Formula & Symmetry & Method & Result & observed \\
\hline
Cu2SiTe3 & Pnma & r2SCAN+rVV10 & density 5.83 g/cm^3; ΔE vs. competing phases 75 meV per atom; cohesive energy of the solid 3.47 eV per atom & Cu2SiTe3 (phase not stated): density 5.69 g/cm³ (300 K) \\
Zr$_{2}$Ti$_{2}$Nb$_{5}$Pb & P4/mmm & r²SCAN & density 8.13 g/cm^3; cohesive energy of the solid 5.56 eV per atom; D(E$_{F}$) 1.111 per eV per atom & - \\
NiCrO$_{2}$ & C2/m & r²SCAN & density 5.52 g/cm^3; ΔE vs. competing phases 107 meV per atom; cohesive energy of the solid 5.16 eV per atom & - \\
TiSnO$_{4}$ & Cmmm & r²SCAN & density 5.67 g/cm^3; ΔE vs. competing phases 25 meV per atom; cohesive energy of the solid 5.79 eV per atom & - \\
Li5Ga2Al2 & P-3m1 & GGA-PBEsol & density 2.77 g/cm^3; ΔE vs. competing phases 9 meV per atom; D(E$_{F}$) 0.13 per eV per atom & - \\
Sc$_{2}$BS & R-3m & r²SCAN & density 3.36 g/cm^3; ΔE vs. competing phases 227 meV per atom; cohesive energy of the solid 5.50 eV per atom; D(E$_{F}$) 0.48 per eV per atom & - \\
Hf$_{3}$Ti$_{2}$SiO$_{12}$ & I4$_{1}$/a & r²SCAN & density 7.59 g/cm^3; ΔE vs. competing phases 34 meV per atom; cohesive energy of the solid 7.23 eV per atom & - \\
Bi$_{2}$Pd$_{3}$Au$_{4}$Te$_{6}$ & P-3m1 & r²SCAN & density 10.25 g/cm^3; ΔE vs. competing phases 120 meV per atom; cohesive energy of the solid 3.07 eV per atom; D(E$_{F}$) 0.59 per eV per atom & - \\
GeSi9C10 & Pmm2 & r²SCAN & density 3.53 g/cm^3; ΔE vs. competing phases 40 meV per atom; cohesive energy of the solid 6.33 eV per atom & - \\
Lu$_{2}$CrSbO$_{7}$ & P4$_{1}$22 & r2SCAN+U & density 8.20 g/cm^3; ΔE vs. competing phases -20 meV per atom & - \\
GaAlN$_{2}$ & P3m1 & r2SCAN+rVV10 & density 4.77 g/cm^3; ΔE vs. competing phases 8 meV per atom; cohesive energy of the solid 5.28 eV per atom & - \\
Zr$_{2}$TiB$_{6}$ & P6/mmm & r²SCAN & density 5.62 g/cm^3; ΔE vs. competing phases 17 meV per atom; cohesive energy of the solid 6.98 eV per atom; D(E$_{F}$) 0.11 per eV per atom & - \\
Fe$_{2}$RuTe$_{3}$Se$_{3}$ & P2$_{1}$2$_{1}$2$_{1}$ & r2SCAN+rVV10 & density 8.23 g/cm^3; ΔE vs. competing phases 84 meV per atom; cohesive energy of the solid 3.84 eV per atom & - \\
AgIn5 & P4/mmm & r²SCAN & density 7.77 g/cm^3; cohesive energy of the solid 2.47 eV per atom; D(E$_{F}$) 0.46 per eV per atom & - \\
Hf5NbN6 & C2/m & r²SCAN & density 12.89 g/cm^3; ΔE vs. competing phases 43 meV per atom; cohesive energy of the solid 7.36 eV per atom; D(E$_{F}$) 0.26 per eV per atom & - \\
MnFeCo$_{2}$ & Fm-3m & r²SCAN & density 8.26 g/cm^3; ΔE vs. competing phases 19 meV per atom; cohesive energy of the solid 4.54 eV per atom; D(E$_{F}$) 0.39 per eV per atom & - \\